DFT results

As$_{3}$PSe$_{6}$ (space group No. 8) by HSE06+D3 -> mean distance from P to its 3 nearest neighbours 2.430 Å, mean distance from As to its 3 nearest neighbours 2.473 Å